Calculated properties

a mean-field microkinetic model on r2SCAN+rVV10//rev-vdW-DF2 (worse than guessing on published processes) predicts that thermal ALD of Ir on Ir(111) from Ir(Me-amd)(CO)2, then (CH3)3CNH2 (doses: 10 Pa for 2 s then 100 Pa for 10 s, with 5 s purges, Me-amd: N,N'-dimethylacetamidinate) (remark: this model missed its lab check; the model has no sink for the precursor's carbon, so any that stays limits growth; no growth of Ir, with solid C favoured; that may be false, as this functional puts deposition too far uphill) has a net growth per cycle of iridium at a deposition temperature of 300 °C of 0.12 atoms/nm². harmonic transition-state theory on r2SCAN+rVV10//rev-vdW-DF2 predicts that the surface reaction CoCl2* + B* ⟶ CoCl* + BCl* on the Co(0001) slab (remark: the same calculation in rev-vdW-DF2 missed its lab check on barriers; the saddle is only one stage's, and another may be higher; a lower path, on which other bonds change too, may exist; DFT didn't follow the whole path) has a log10 of the forward rate constant in site⁻¹ s⁻¹ at 200 °C and unit coverages of 8.8, a log10 of the forward rate constant in site⁻¹ s⁻¹ at 300 °C and unit coverages of 9.5, a log10 of the forward rate constant in site⁻¹ s⁻¹ at 400 °C and unit coverages of 9.9 and a log10 of the reverse rate coefficient in s⁻¹ per surface site at 300 °C, for unit coverages of the reacting species of 5.6. scalar-relativistic r2SCAN gives an isolated pair of neutral C and Si atoms (lowest electronic state found, positive if the Si end is positive) a μ(R = 0.7 Å) of 0.30 D, a μ(R = 0.8 Å) of 0.63 D, a μ(R = 0.9 Å) of 0.85 D, a μ(R = 1 Å) of 1.03 D, a μ(R = 1.1 Å) of 1.24 D and a μ(R = 1.2 Å) of 1.65 D. r²SCAN gives an O atom (bonded to 2 In, 1 Ga and 1 Zn; 3.11 Å from the defect) at interstitial H (charge -1; as H on metal; nearest metals Zn at 1.8 Å, In at 1.9 Å, Zn at 2.5 Å, In at 3.4 Å and Zn at 3.5 Å) in amorphous InGaZnO4 generated with a cooling rate of 3 K/ps (remark: such values missed their lab check; a learned potential made the glass; usually not the lowest form at this charge; includes a lasting rearrangement of the glass) a ¹⁷O NMR quadrupolar coupling parameter C_Q of -1.10 MHz and a quadrupolar asymmetry parameter η_Q of 0.81. optB88-vdW//rev-vdW-DF2 predicts that BC adsorbate on Ru/Si-terminated RuSi(110) in the CsCl structure (remark: the same calculation in rev-vdW-DF2 missed its lab check; the surface itself rearranges) has an energy of formation from BH3(g), CH4(g) and H2(g) of 1.38 eV. r2SCAN+rVV10//rev-vdW-DF2 gives the surface reaction SiHCH3* → SiCH3* + H* on the Si-terminated MnP-type RhSi(011) surface (axes b < a < c) (remark: the same calculation in rev-vdW-DF2 missed its lab check) a transition-state energy relative to the adsorbed reactant of 0.35 eV. rev-vdW-DF2//r2SCAN+rVV10 gives N/NiAl(110) with 13.0 N atoms nm⁻² adsorbed on the originally clean surface (0.92 nm² cell) (remark: a rebuilt layer, which a real surface needn't reach; r2SCAN+rVV10 missed its lab check on level shifts) a work function Φ of 4.54 eV and a work function change relative to the unmodified surface of -0.34 eV. r2SCAN+rVV10 predicts that the reaction SiCl2(g) + Cl* → SiCl3* (insertion in a surface bond) at a surface Si atom on Cl-passivated Si(001)-(2×1) with −1.5% biaxial in-plane strain (2.29 nm² cell) has a new Si-Si bond length in the product of 2.36 angstrom and a formed Si-Cl bond length in the final state (FS) of 2.04 angstrom. HSE gives a S atom occupying a N lattice site in Si2CN4 (silicon carbodiimide nitride) (Aea2, orthorhombic) (on the 8b site with 1 C neighbours at a mean 1.21 Å) (remark: this method missed its lab check on levels) a zero-phonon line energy E_ZPL for capture of an electron by the defect with charge +1 of 3.14 eV, a relaxation energy for electron capture in charge state +1 of 1.43 eV, a mean phonon energy ħω for electron capture at q = +1 of 109 meV, a S (Huang–Rhys, lower bound) for e⁻ capture at q = +1 of 13.1, a classical energy barrier to non-radiative electron capture by the defect in charge state +1 of 0.51 eV and a peak photon energy emitted if electron capture by the +1 charge state is radiative of 1.71 eV. HSE gives Cl replacing one Se atom in isolated 1L puckered SnSe (remark: the same atoms are lower as another defect; such values missed their lab check) a trap level E_t − E_v (1+/1-) of 1.20 eV, a trap depth E_c − E_t (1+/1-) of 0.40 eV and a (+1/-1) charge transition level relative to the vacuum level of -3.57 eV. r2SCAN+rVV10 gives isolated Pd atom on defective free-standing ML 1T-HfS2 (one V_S, upper S sublayer) (where it lands from below) (remark: this method missed its lab check) a height above the mid-plane of the sheet of -1.55 angstrom. dielectric-dependent range-separated hybrid r2SCAN gives free-standing hexagonal BN monolayer with one B atom replaced by Mg (remark: such values missed their lab check) a trap level E_t − E_v (1+/0) of 1.17 eV, a (+1/0) charge transition level relative to the vacuum level of -6.68 eV, a trap level E_t − E_v (0/1-) of 3.15 eV and a (0/-1) charge transition level relative to the vacuum level of -4.69 eV. PBEsol with a finer k-mesh on r2SCAN+rVV10 geometries predicts that a shorted capacitor of wurtzite Al0.75Sc0.25N (0001) between N-ended TaN(111) electrodes (8 cation planes thick, ordered alloy with zigzag chains of the rarer cation, rock-salt TaN strained to fit the film, abrupt single-domain model) (remark: the same calculation in HSE06 missed its lab check; an electrode reconstructed) has an n-type Schottky barrier with polarisation pointing away from the interface of 1.57 eV, an electron barrier height for polarization directed toward the interface of 1.96 eV, a hole Schottky barrier height with polarization pointing away from the interface of 2.14 eV and a Schottky barrier for holes Φ_Bp (P toward the contact) of 1.75 eV. r2SCAN-D4//ωB97X-D3(BJ) predicts that the complex formed between MoO2Br2 and SiH(NH2)3 in the gas phase before they react to yield MoH(O)2Br and SiBr(NH2)3 (singlet; second reactant: a molecular model of a hydride on nitride; surface modeled: silicon nitride) (remark: not checked against measurements) has an enthalpy relative to the separated reactants at 298 K of -61.5 kJ mol⁻¹. RPBE-D3//r2SCAN+rVV10 predicts that AlMe3 adsorbed on GaN(10-10), with one OH on each top Ga and one H on each top N (coverage 1.01 per nm², intact) (remark: not checked against measurements) has an energy of adsorption from one-half of an isolated hexamethyldialuminum molecule of -0.81 eV. RPBE at r2SCAN's lattice predicts that N on C's site next to interstitial O in 4H-SiC (P63mc) (4H polytype, charge +1, Cs symmetry) has an O-C bond distance at the defect site of 1.427 angstrom and a mean N–Si distance (defect N to 3 Si neighbours) of 1.848 angstrom. r²SCAN predicts that interstitial O in HfZrO4 (HZO) (Pc, monoclinic) (polar orthorhombic phase, Hf and Zr in alternate (001) planes, charge -2, atom: Zr with 8 O at 2.04 to 2.62 Å, 2.1 Å from the defect) has a ground-state partial charge on zirconium from Bader analysis of 2.64 e and a change in Zr Bader charge relative to the perfect crystal of -0.03 e. r2SCAN+rVV10 gives P42/nmc tetragonal ZrO2, Zn on 3.12% of cation sites, compensating O vacancies on 1.56% of O sites (clamped to the polar phase's (111) plane at 0% biaxial strain, in its own lowest orientation, one quasi-random Zr31ZnO63 cell) (remark: not checked against measurements) a pseudocubic lattice parameter, shortest axis of 5.084 angstrom, an intermediate pseudocubic lattice constant of 5.086 angstrom and a pseudocubic long-axis length of 5.202 angstrom. HSE06 on r2SCAN+rVV10 geometries gives polar orthorhombic (Pca21) ZrO2 with Ga on 6.25% of the cation sites and compensating vacancies on 1.56% of the O sites ((001) film at 0% biaxial strain, one quasi-random Zr30Ga2O63 cell) (remark: not checked against measurements) a computed band gap (counting any defect levels) of 5.14 eV. PBE0-D3(BJ)/SMD//B3LYP-D4 with no outer waters gives the aqueous conversion of [Cr(OH)(H2O)4]⁺ (square pyramidal, quintet) to [Cr(OH)(H2O)5]⁺ (octahedral, quintet) (balanced by liquid water) (remark: not checked against measurements) a standard ΔG at 25 °C of 10.0 kJ mol⁻¹. r2SCAN+rVV10 predicts that polar Pca21 HfO2 containing 6.25 Y atoms per 100 cation sites and 1.56 compensating vacancies per 100 O sites (dopants successively filling adjacent cation sheets normal to [001]) (stress-free, Hf30Y2O63 cell, single domain, axis 1 the long one and 3 along the polarization as counted from fluorite) has a clamped-ion piezoelectric stress constant e33 of 0.58 C/m², an e33 (internal-strain contribution) of -1.97 C/m² and a clamped-ion elastic constant C33 of 440 GPa. r²SCAN gives charge-compensated Al/Sc co-doped polar orthorhombic Hf0.5Zr0.5O2 (Pca2_1) with Al on 6.25% and Sc on 6.25% of cation sites and vacancies on 3.12% of O sites (stress-free, one quasi-random Hf14Zr14Al2Sc2O62 cell, uniform polarization reversal through the tetragonal structure) (remark: not checked against measurements; a more distorted form of the stress-free polar phase is lower; probably an upper bound) a ferroelectric switching barrier of 49.0 meV per formula unit. transition-state theory on r2SCAN-D4//PBE0-D3(BJ) predicts that the gas-phase reaction Zr(tBu)4 → ZrH(tBu)3 + Me2C=CH2 (remark: not checked against measurements) has a base-10 logarithm of the high-pressure limiting rate constant (in s⁻¹) at 200 °C of -2.2, a base-10 logarithm of the high-pressure limiting rate constant (in s⁻¹) at 300 °C of 0.5 and a base-10 logarithm of the high-pressure limiting rate constant (in s⁻¹) at 400 °C of 2.4. scalar-relativistic PBE0 gives an isolated pair of neutral Si and Kr atoms (lowest electronic state found, spin-unrestricted) (remark: unlike r2SCAN's) a number of spin-up minus spin-down electrons with the atoms 0.6 Å apart of 2 and a number of spin-up minus spin-down electrons with the atoms 0.7 Å apart of 2.